Computed values

We ran DFT-PBEsol on a neutral La interstitial in La6Ga2NO (space group Fm-3m) (30-atom cell, from the pure elements) and found that its energy of formation is 3.1 eV. When a neutral Se vacancy (site 1 of 3) in W3VS5Se3 (space group P3m1) (36-atom cell) is calculated with rVV10, the average outward breathing displacement of the defect's nearest neighbours is 0.279 angstrom and the maximum host-atom displacement is 1.809 angstrom.